Calculated properties

When perovskite-type SrTiO$_3$ in which zirconium replaces 1 of the titanium atoms in 4 formula units ((001)-oriented film under 0% biaxial strain, space group P1) is calculated with PBEsol (remark: not checked against measurements; for one orientation of the dopants), the lowest optical phonon frequency at q = 0 (20-atom cell, no non-analytic correction) is 36 cm^-1 and the highest optic-mode wavenumber at the Brillouin-zone centre (cell of 20 atoms, LO–TO splitting omitted) is 813 cm^-1. When rutile TiO$_2$ ((001) epitaxial film at a biaxial misfit strain of +2%, I-4 phase) is calculated with PBEsol (remark: not checked against measurements), the lowest optical phonon frequency at q = 0 (24-atom cell, no non-analytic correction) is 26 cm^-1 and the highest optic-mode wavenumber at the Brillouin-zone centre (cell of 24 atoms, LO–TO splitting omitted) is 772 cm^-1. We ran PBEsol on rutile TiO$_2$ with 1 Ti replaced by Ba and 1 oxygen vacancy in a supercell of 12 formula units (most stable configuration found, fully relaxed cell, P1 symmetry) (remark: not checked against measurements; the rutile cell is probably only metastable; the rutile cell is partly reconstructed; the rutile cell can't hold a distortion that may lower it) and found that its lowest optical phonon frequency at q = 0 (35-atom cell, no non-analytic correction) is 50 cm^-1 and its highest optic-mode wavenumber at the Brillouin-zone centre (cell of 35 atoms, LO–TO splitting omitted) is 917 cm^-1. When a rutile TiO$_2$ supercell (8 formula units) with 1 Sn substituting for Ti ((001) epitaxial film at a biaxial misfit strain of -2%, C2/m phase) is calculated with PBEsol (remark: not checked against measurements; functionals give different space groups), the lowest optical phonon frequency at q = 0 (24-atom cell, no non-analytic correction) is 34 cm^-1 and the highest optic-mode wavenumber at the Brillouin-zone centre (cell of 24 atoms, LO–TO splitting omitted) is 821 cm^-1. When Ruddlesden-Popper Sr4Ti3O10 ((001) film at +2% biaxial strain, space group Aea2) is calculated with PBEsol (remark: not checked against measurements), the lowest optical phonon frequency at q = 0 (34-atom cell, no non-analytic correction) is 54 cm^-1 and the highest optic-mode wavenumber at the Brillouin-zone centre (cell of 34 atoms, LO–TO splitting omitted) is 796 cm^-1. We ran PBEsol on rutile-structured TiO$_2$ with W-for-Ti substitutions and Ti vacancies (2 and 1, respectively, per 8 f.u.) (lowest-energy arrangement identified, zero stress, space group C2/m) (remark: not checked against measurements) and found that its lowest optical phonon frequency at q = 0 (23-atom cell, no non-analytic correction) is 17 cm^-1 and its highest optic-mode wavenumber at the Brillouin-zone centre (cell of 23 atoms, LO–TO splitting omitted) is 939 cm^-1. When rutile TiO$_2$ with 2 Ga_Ti and 2 Li_i per 8-f.u. cell (most stable configuration found, fully relaxed cell, C2 symmetry) is calculated with PBEsol (remark: not checked against measurements; functionals give different forms of the rutile cell), the lowest optical phonon frequency at q = 0 (26-atom cell, no non-analytic correction) is 100 cm^-1 and the highest optic-mode wavenumber at the Brillouin-zone centre (cell of 26 atoms, LO–TO splitting omitted) is 801 cm^-1. We ran PBEsol on rutile TiO2 with 1 Al for Ti and 1 F for O in 16 formula units (lowest arrangement found, stress-free, space group Cm) (remark: not checked against measurements) and found that its lowest optical phonon frequency at q = 0 (48-atom cell, no non-analytic correction) is 57 cm^-1 and its highest optic-mode wavenumber at the Brillouin-zone centre (cell of 48 atoms, LO–TO splitting omitted) is 808 cm^-1.